We ran r2SCAN on HSE06 geometries on Cr on Zr's site in monoclinic ZrO2 (P21/c) (charge -1, spin 3/2, about C1 symmetry, nucleus: Zr with 7 O at 2.05 to 2.31 Å, 3.3 Å from the atom with the most spin) (remark: not checked against measurements) and found that its quadrupolar coupling constant of ⁹¹Zr is -28.2 MHz.